Formula  System  Functional  E_surf [J m-2]  expt.
alpha-chromium metal  (311) surface, 6.4 Å thick layer  r2SCAN  4.0  Cr (Im-3m): mean surface energy 2.3 J/m² (solid-vapor, at the melting point)